Computed values

We ran DD-r2SCANH with spin-orbit coupling on rhombohedral BaF6Hf (No. 148) and found that its calculated bandgap is 12.67 eV. When triclinic CaFe3O8Y (No. 1) is calculated with r²SCAN, the volume per atom is 11.8 Å³/atom. We ran r2SCAN+rVV10 on tetragonal AsSeTh (No. 129) and found that its G is 46 GPa and its Young's modulus of elasticity is 119 GPa. We ran r²SCAN on Na3GdCl6 (R-3) and found that its volume per atom is 26.9 Å³/atom. We ran HSEsol on tetragonal CdF6Tl4 (No. 139) and found that its heat of formation is -1.85 eV per atom. When H2O (P41212) is calculated with r²SCAN, the density is 1.23 g/cc, the signed distance to the hull of all other phases (positive above) is 6 meV atom⁻¹ and the cohesive energy of the solid is 3.54 eV per atom. As measured, it has a density of 1.16 g/cm³ (ice IX). As measured, H2O (ice, P63/mmc) has a cohesive energy of 977.22 kJ/mol (270 K, enthalpy of atomisation from thermochemical data). We ran r2SCAN0 on tetragonal F4GaNa (No. 88) and found that its calculated bandgap is 9.40 eV. When monoclinic AsNiSc4 (No. 11) is calculated with r²SCAN, the volume per atom is 19.5 Å³/atom. We ran an independent-particle absorption spectrum (r2SCAN, shifted to HSE06's gap) on orthorhombic F6SrZr (No. 67) (gap: HSE06, wavelength: 589, thickness: 500) and found that its V-number is 85.0. When cubic ordered RbI0.5Cl0.5 (No. 225) is calculated with r2SCAN+rVV10, the total magnetic moment per atom is 0.00 μB per atom. We ran HSE06 on tetragonal Br4Cs2Pd (No. 136) and found that its calculated direct gap E_g^dir is 2.68 eV. We ran r²SCAN on MnPdO2 (C2/m) and found that its maximum atomic magnetic moment μ_max is 3.12 μ_B, its J_s is 0.00 T, its absolute DOS spin polarization at E_F is 0.0 % and its energy of the lowest non-ferromagnetic order relative to the ferromagnetic state is -27 meV per magnetic atom.